First-principles data

Compound & Space group & Case & Functional & Remark & Result \\
\hline
rutile TiO2 & P42/mnm & Mg on Ti's site next to Mg on Ti's site, charge -1, spin 1/2, about C1 symmetry & DFT-HSE06 & this charge is never the stable one & net spin on all the Mg atoms 0.01 electrons; net spin on all the O atoms 1.01 electrons; net spin on all the Ti atoms -0.02 electrons \\
amorphous In-Ga oxide (In:Ga = 1:2) & - & O atom (bonded to 2 In and 2 Ga; 3.08 Å from the defect) at an O vacancy (charge 0; the missing O was bonded to 1 In and 2 Ga; nearest metals In at 1.7 Å, Ga at 1.8 Å, Ga at 2.8 Å, Ga at 3.1 Å and In at 3.3 Å) & HSE06 on r2SCAN geometries & such values missed their lab check; a learned potential made the glass; includes a lasting rearrangement of the glass & quadrupole coupling C_Q of ¹⁷O 5.26 MHz \\
hydroxylated h-La$_{2}$O$_{3}$(0001) with 10.0 OH nm⁻² & - & surface O atom (bonded to H and 2 La, and to Hf of the adsorbate; donating an H bond to O; 0.1 Å above the adsorbate-free surface's top heavy atom) beside the adsorbed product of the step O-H* + Hf(NEtMe)4 → O-Hf(NEtMe)3* + HNEtMe, coverage 0.83 per nm² & HSE06 ΔSCF on r2SCAN+rVV10 geometries & its lab check passed, but had no case like this; one of several forms of this termination; the surface is metastable, as it has a lower form; the product may have lower forms; a little less sure, as it converged slowly & core-level O 1s binding energy (from the vacuum level of the adsorbate-free surface, calibrated to one measured line) 534.69 eV \\
H interstitial in 3:1:2 (In:W:Zn) amorphous In-W-Zn oxide & - & charge +1, as a hydroxyl whose O is bonded to Zn at 2.00 Å, In at 2.18 Å, with the next O 2.03 Å from H & DFT-r2SCAN & a learned potential made the glass; this method's wavenumbers just missed their lab check & harmonic O-H stretch wavenumber 3612 cm-1; O-H bond length 0.972 Å; Bader charge of H 0.59 e \\
beta-Ga2O3 & C2/m & Ge on Ga's site next to Zn on Ga's site, in its lowest form at each charge & DFT-HSE06 & the supercell may bias an open shell's anisotropy; not checked against measurements & slope of the formation energy with tensile biaxial strain in the (001) plane (charge +1, Fermi level at the valence band top) -93 meV/%; slope of the formation energy with tensile strain under uniaxial stress along [100] (charge +1, Fermi level at the valence band top) -48 meV/% \\
rhombohedral BaTiO3 & R3m & Ir on Ba's site & DD-RSH-CAM & - & distance from the Ir atom to its nearest neighbour, O (charge +2) 1.91 Å; displacement of the Ir atom from the lattice site (charge +2) 1.15 Å; distance from the Ir atom to its nearest neighbour, O (charge +1) 1.92 Å; displacement of the Ir atom from the lattice site (charge +1) 1.00 Å; distance from the Ir atom to its nearest neighbour, O (charge 0) 1.97 Å; displacement of the Ir atom from the lattice site (charge 0) 1.52 Å \\
a-CaMgSi$_{2}$O$_{6}$ & - & reaction Mg-O + NH3 → Mg-NH2 + H-O of one molecule with one Mg-O bond, at one 2.01 Å bond picked for a low transition state, with the attacked Mg bonded to 4 O, and the leaving O to 1 Si, 2 Mg and 1 Ca at angles of 87°, 113° and 126° to the bond & PBE0-D3(BJ) on r2SCAN+rVV10 geometries & the same calculation in r2SCAN+rVV10 missed its lab check on reaction energies; a learned potential made the glass; other bonds change too; the search is unsure in glasses with a metal & reaction energy (from the free gas and the empty glass, negative if favourable) 0.25 eV \\
amorphous InGaZnO_x (In/Ga/Zn molar ratio 3/1/1) & - & In atom (bonded to 6 O; 2.66 Å from the defect) at interstitial H (charge +1; as a hydroxyl; nearest metals In at 2.5 Å, Ga at 2.6 Å, In at 2.7 Å, In at 2.7 Å and In at 2.7 Å) & DFT-r2SCAN & not checked against measurements; a learned potential made the glass; without the cell's charged background, about 0.2 eV higher per unit of positive charge; with the core hole its sign may differ & initial-state In 1s binding-energy shift (relative to its element's mean in the defect-free film) -0.37 eV; initial-state In 1s binding-energy shift (relative to the same atom without the defect) 0.26 eV \\
an extra Ca atom in amorphous In2O3 & - & Fermi level at mid-gap & DD-PBE0 on r2SCAN geometries & not checked against measurements; a learned potential made the glass & most stable charge state 2 e \\
aqueous cleavage of the Si-O bond of Si(CH$_{3}$)$_{2}$-O in the ring Si(CH$_{3}$)$_{2}$O(SiH$_{2}$O)$_{3}$ (a cluster model of a low-k organosilicate) by HF$_{2}$⁻ & - & 3 further explicit waters, etchant at 1 mol/L, associative path & LC-ωPBE-D3(BJ)/SMD//B3LYP-D4 & this method missed its lab check & Gibbs energy barrier at 25 °C (largest rise from the reactants or any minimum reached first) 79.2 kJ/mol; log10 of the Eyring rate per bond in s⁻¹ (25 °C, 1 mol/L of etchant) -1.1 \\
clean rhodium (111) surface & - & ordered monolayer of the amine C4H11N (R-NH2 → RNH2*, R = butyl), 4.02 molecules per nm², 1 per cell & BEEF-vdW on rev-vdW-DF2 geometries & this kind of calculation missed its lab check; such changes were mostly too negative & change in work function on coating -2.78 eV \\
the reaction Al(CH3)2Cl* → Al(CH3)2* + Cl* on Al-terminated Al3Ta(110) precovered with 17.9 Ta per nm² & - & 1.4 nm² cell & RPBE//rev-vdW-DF2 & no saddle was found on the path & energy of the proposed path's top relative to the gas-phase reactant -2.01 eV \\